MACE-MPA-0 (machine-learned potential) gives CdPbS2 [P-4m2] a volume of 30.9 Å³/atom.